Formula  Functional  Rh-C separation at the saddle point for the dissociating bond [angstrom]  Length of the forming C-H bond in the transition state [angstrom]  abs(ν_imag) at the TS, rigid slab [1/cm]  q_Bader(ads) at the TS [e]  ΔE_ZPE‡ for the forward reaction [eV]
Rh(CH2CHCH2)(ad) + H(ad) → Rh(ad) + CH3CHCH2(ad) on Rh(211)  rev-vdW-DF2  3.08  1.40  557  -0.07  0.01